α-Al2O3(0001) bearing 15.3 bridging OH per nm² (hydroxylated), reaction O-H* + Zr(MeCp)2Me(OMe) → O-Zr(MeCp)2(OMe)* + CH4 (first ligand exchange), computational cell spanning 1.37 nm^2 / r²SCAN+rVV10 / zero-point energy correction to the adsorption energy before reaction 0.02 eV / zero-point energy correction to the reaction energy (separated reactants to separated products) -0.05 eV